We ran rev-vdW-DF2 on CH3NCNCH3 on Si-terminated CoSi2(111) and found that its minimum bond length from adsorbed-species nitrogen to surface silicon is 1.83 Å, its minimum bond length from adsorbed-species carbon to surface cobalt is 1.94 Å, its minimum bond length from adsorbed-species carbon to surface silicon is 2.34 Å and its max. C-N bond length (adsorbate) is 1.46 Å.
We ran rev-vdW-DF2 on SiCl2OCH(CH2N(CH3)2)(CH3) adsorbed on the mixed Ni/Si-terminated NiSi(111) surface and found that its minimum bond length from adsorbed-species nitrogen to surface silicon is 2.09 Å, its minimum bond length from adsorbed-species silicon to surface nickel is 2.25 Å, its intramolecular C–C bond length of the adsorbed species is 1.52 Å, its max. C-N bond length (adsorbate) is 1.51 Å, its d(C–O) in the adsorbate is 1.43 Å and its d(O–Si) in the adsorbate is 1.68 Å.
We ran rev-vdW-DF2 on HN(CH3)2 adsorbed on Si-terminated tetragonal MoSi2(112) precovered with 14.5 Si per nm² (1.24 nm² cell) (remark: the surface itself rearranges; the layer rearranges into a higher form than its reference, and a lower one may exist; the layer is metastable) and found that its minimum bond length from adsorbed-species nitrogen to surface silicon is 1.99 Å and its d(C–N) in the adsorbate is 1.49 Å.
When SiH3(NEt2) adsorbed on bare Si(100), with buckled dimers (p(2×2)) (associative (non-dissociative) adsorption at 0.85 nm⁻²) is calculated with r²SCAN+rVV10 (remark: at best metastable, as a reacted form is lower in r2SCAN+rVV10), the min. d(N–Si), adsorbate N to surface Si is 1.96 Å, the maximum change in Si–N bond length upon adsorption is 0.168 Å, the maximum change in C–N bond length upon adsorption is 0.050 Å and the maximum change in Si–H bond length upon adsorption is -0.019 Å.
We ran rev-vdW-DF2 on HMe-amd adsorbed on Co/Si-terminated CoSi(100) (HMe-amd: N,N'-dimethylacetamidine) and found that its minimum bond length from adsorbed-species nitrogen to surface silicon is 1.77 Å, its minimum bond length from adsorbed-species carbon to surface cobalt is 2.04 Å, its minimum bond length from adsorbed-species nitrogen to surface cobalt is 1.98 Å, its max. C-N bond length (adsorbate) is 1.47 Å and its intramolecular C–C bond length of the adsorbed species is 1.51 Å.
We ran rev-vdW-DF2 on CH3NH adsorbed on Ni-terminated δ-Ni2Si(100) (axes b < a < c) and found that its minimum bond length from adsorbed-species nitrogen to surface silicon is 1.84 Å, its minimum bond length from adsorbed-species nitrogen to surface nickel is 1.99 Å, its d(C–H) in the adsorbate is 1.10 Å, its d(C–N) in the adsorbate is 1.48 Å and its d(N–H) in the adsorbate is 1.03 Å.
We ran rev-vdW-DF2 on SiCl2N(CH3)2 on Si-terminated TaSi2(10-12) and found that its minimum bond length from adsorbed-species nitrogen to surface silicon is 1.94 Å, its minimum bond length from adsorbed-species silicon to surface tantalum is 2.61 Å, its shortest bond between an Si atom of the adsorbate and an Si atom of the surface is 2.67 Å, its d(C–N) in the adsorbate is 1.49 Å, its d(N–Si) in the adsorbate is 1.94 Å and its max. Si-Cl bond length (adsorbate) is 2.11 Å.
When SiH2N(CH3)2 adsorbed on Si-terminated MnP-type RhSi(011) (axes b < a < c) is calculated with rev-vdW-DF2, the minimum bond length from adsorbed-species nitrogen to surface silicon is 1.96 Å, the minimum bond length from adsorbed-species silicon to surface rhodium is 2.32 Å, the shortest bond between an Si atom of the adsorbate and an Si atom of the surface is 2.82 Å, the minimum bond length from adsorbed-species hydrogen to surface rhodium is 1.93 Å, the d(C–N) in the adsorbate is 1.49 Å and the d(N–Si) in the adsorbate is 1.91 Å.
We ran r²SCAN+rVV10 on SiMe2(NMe2)2 adsorbed on dried amorphous SiO2, with strained, exposed Si and 1.4 free OH per nm² (associative (non-dissociative) adsorption at 0.69 nm⁻²) (remark: one small patch, and a learned potential made the glass; the surface is metastable, as it has a lower form) and found that its min. d(N–Si), adsorbate N to surface Si is 1.95 Å, its maximum change in Si–N bond length upon adsorption is 0.148 Å, its maximum change in C–N bond length upon adsorption is 0.059 Å and its maximum change in Si–C bond length upon adsorption is -0.027 Å.
We ran rev-vdW-DF2 on SiN on Si-terminated C54-TiSi2(111) and found that its minimum bond length from adsorbed-species nitrogen to surface silicon is 1.77 Å, its minimum bond length from adsorbed-species nitrogen to surface titanium is 2.10 Å, its shortest bond between an Si atom of the adsorbate and an Si atom of the surface is 2.55 Å, its minimum bond length from adsorbed-species silicon to surface titanium is 2.77 Å and its d(N–Si) in the adsorbate is 1.80 Å.
When NO on Si-terminated NiSi2(111) is calculated with rev-vdW-DF2 (remark: the surface itself rearranges), the minimum bond length from adsorbed-species nitrogen to surface silicon is 1.84 Å, the minimum bond length from adsorbed-species oxygen to surface silicon is 1.73 Å and the d(N–O) in the adsorbate is 1.46 Å.
We ran rev-vdW-DF2 on SiN adsorbed on Si-terminated NbSi2(10-12) and found that its minimum bond length from adsorbed-species nitrogen to surface silicon is 1.79 Å, its minimum bond length from adsorbed-species nitrogen to surface niobium is 2.19 Å, its shortest bond between an Si atom of the adsorbate and an Si atom of the surface is 2.61 Å, its minimum bond length from adsorbed-species silicon to surface niobium is 2.93 Å and its d(N–Si) in the adsorbate is 1.79 Å.
When NH2 adsorbed on Si-terminated tetragonal WSi2(112) is calculated with rev-vdW-DF2, the minimum bond length from adsorbed-species nitrogen to surface silicon is 1.72 Å and the d(N–H) in the adsorbate is 1.02 Å.
We ran rev-vdW-DF2 on SiHN(C(CH3)(NCH3))(CH3) adsorbed on Ru/Si-terminated CsCl-type RuSi(110) and found that its minimum bond length from adsorbed-species nitrogen to surface silicon is 1.90 Å, its minimum bond length from adsorbed-species silicon to surface ruthenium is 2.35 Å, its shortest bond between an Si atom of the adsorbate and an Si atom of the surface is 2.81 Å, its max. C-N bond length (adsorbate) is 1.47 Å, its intramolecular C–C bond length of the adsorbed species is 1.50 Å and its d(N–Si) in the adsorbate is 1.86 Å.
We ran r²SCAN+rVV10 on N2 adsorbed on bare Si0.5Ge0.5(100), with buckled dimers (p(2×2)) (coverage 0.82 per nm², intact) (remark: one random arrangement of the alloy) and found that its min. d(N–Si), adsorbate N to surface Si is 1.88 Å and its largest Δr(N–N) upon adsorption is 0.016 Å.
When CH3NH on Si-terminated Mo3Si(110) is calculated with rev-vdW-DF2, the minimum bond length from adsorbed-species nitrogen to surface silicon is 1.83 Å, the minimum bond length from adsorbed-species nitrogen to surface molybdenum is 2.31 Å, the d(C–H) in the adsorbate is 1.10 Å, the d(C–N) in the adsorbate is 1.48 Å and the d(N–H) in the adsorbate is 1.03 Å.
When SiH2N(C(CH3)(NCH3))(CH3) adsorbed on Si-terminated IrSi(011) (axes b < a < c) is calculated with rev-vdW-DF2, the minimum bond length from adsorbed-species nitrogen to surface silicon is 1.85 Å, the minimum bond length from adsorbed-species silicon to surface iridium is 2.33 Å, the minimum bond length from adsorbed-species hydrogen to surface iridium is 1.75 Å, the max. C-N bond length (adsorbate) is 1.47 Å, the intramolecular C–C bond length of the adsorbed species is 1.50 Å and the d(N–Si) in the adsorbate is 1.83 Å.